First-principles data

crystal	method	interface separation energy [J/m^2]	minimum atom–atom distance between film and substrate [Å]	work function of In minus that of Ta3B2 [eV]
In(101)/Ta3B2(110) stack, lattice match 2	r2SCAN+rVV10	3.08	2.91	-0.928